[optB86b-vdW on r2SCAN geometries] V2N [P-31m], Pt substitutional on vanadium (remark: not checked against measurements): solution energy (against bulk Pt and bulk V) = 3.11 eV
[r2SCAN on r2SCAN+rVV10 geometries] amorphous As2Se3, one CH4 molecule, at one cell's lowest site, centred 3.05 Å from the nearest atom of the undisturbed glass, closest contact H to As 2.98 Å (remark: not checked against measurements; a learned potential made the glass): solution energy (from the free gas, negative if bound) = 0.07 eV